Computed values

PET-MAD-S 1.6 (machine-learned potential) predicts that ordered Hf0.4Zr0.6N (#139) has a bulk modulus of 215 GPa.
GGA-PBEsol predicts that Pb7Se6Te (#12) has a bulk modulus of 52 GPa.
MACE-MPA-0 (machine-learned potential) predicts that Mn6Fe3CoGe6 (#149) has a bulk modulus of 104 GPa.
GGA-PBEsol predicts that MgTa4Rh5 (P4/mmm) has a bulk modulus of 208 GPa.
GGA-PBEsol gives ordered Cs0.2Rb0.8Br (#139) a bulk modulus of 13 GPa.
SevenNet-l3i5 (machine-learned potential) gives ordered Ta2.5Nb1.5Si3 (#38) a bulk modulus of 183 GPa.
PET-MAD-S 1.6 (machine-learned potential) gives Be2SnSiSbAs3 (P1) a bulk modulus of 66 GPa.
r²SCAN gives pyrochlore scandium pyrosilicate (#227) a bulk modulus of 268 GPa.
PET-OMat-S (machine-learned potential) gives Ti2FeCoSb2 (#160) a bulk modulus of 125 GPa.
MACE-MPA-0 (machine-learned potential) gives SrSc2In3 (P4/mmm) a bulk modulus of 48 GPa.
GGA-PBEsol gives BaPt2CuGa4 (#166) a bulk modulus of 81 GPa.
PET-OMat-S (machine-learned potential) predicts that Rb2Li2SeTe (P4mm) has a bulk modulus of 19 GPa.
GGA-PBEsol gives Co7Pt6 (R-3m) a bulk modulus of 252 GPa.
MACE-MPA-0 (machine-learned potential) gives Rb8K4As3P (Imm2) a bulk modulus of 14 GPa.
GGA-PBEsol gives K2MgZrSe3S (Pm) a bulk modulus of 43 GPa.
SevenNet-l3i5 (machine-learned potential) predicts that ScTi3Co2Ni6 (#8) has a bulk modulus of 166 GPa.